Within PBE, trigonal Lu2InGaO6 (lutetium indium gallium oxide) (space group P-3m1, no. 164) is found to have a ΔEf of -2.42 eV per atom.

Within PW91, VWO5 (space group Amm2) (remark: doubtful: it includes the strain energy of another functional's geometry) is found to have a ΔEf of -2.32 eV per atom.

Within r2SCAN, PdRuSi2 (space group Pmc21) (remark: doubtful: it includes the strain energy of another functional's geometry) is found to have a ΔEf of -0.61 eV per atom.

Within PBE+U, orthorhombic EuSc2O4 (europium scandium oxide) (space group Pnma, no. 62) is found to have a ΔEf of -3.73 eV per atom.

AgIn2Sn2 (space group I4/mmm) was studied in optB88-vdW, where its ΔEf equals 0.04 eV per atom.

Within r2SCAN, Ge7Si5 (space group R3) is found to have a ΔEf of 0.03 eV per atom.

Within PBE+U, Lu2Ni2O5 (space group Pbam) is found to have a ΔEf of -2.59 eV per atom.

orthorhombic In3Ga2Sb3As2 (space group Imm2, no. 44) was studied in PBE, where its ΔEf equals -0.18 eV per atom.

Within rSCAN, orthorhombic CaPbTi2O6 (calcium lead titanium oxide) (space group Imm2, no. 44) (remark: doubtful: it includes the strain energy of another functional's geometry) is found to have a ΔEf of -3.02 eV per atom.

monoclinic TaVO5 (tantalum vanadium oxide) (space group Pm, no. 6) was studied in vdW-DF-C09, where its ΔEf equals -2.70 eV per atom.

An atomically thin sheet of bismuth telluride was studied in LDA, where its ΔEf equals -0.14 eV per atom.

Within PBEsol, tetragonal Pb2GaNbO6 (lead gallium niobium oxide) (space group P4/mmm, no. 123) is found to have a ΔEf of -1.92 eV per atom.